Computed values

Q: What does r²SCAN+SOC give for the (010) TiPtSi2 surface (space group Pmn2_1, No. 31) (11.1 Å thin film) (remark: doubtful: it includes the strain energy of another functional's geometry)?
A: The E_surf is 1.63 J/m².

Task: estimate the HSE06 result for Cr substituting for Mo in TiTa2Mo6 (space group P-31m) (1 in 18).
Answer: density of electronic states g(E) within roughly 0.4 eV on either side of the Fermi level 0.554 states/eV per atom

Q: What does r2SCAN give for a neutral zinc vacancy defect (site 2 of 3) in Mg3Cd2Zn3O8 (space group Cm, No. 8) (32-atom supercell)?
A: The net spin magnetic moment per cell is 2 Bohr magnetons and the largest local spin magnetic moment μ_spin is 0.378 Bohr magnetons.

Q: What does PBEsol give for a zinc-on-tin substitution in Sc4Au3Sn (space group R-3m, No. 166) (1/4 substitution)?
A: The ΔE_sub is 0.36 eV.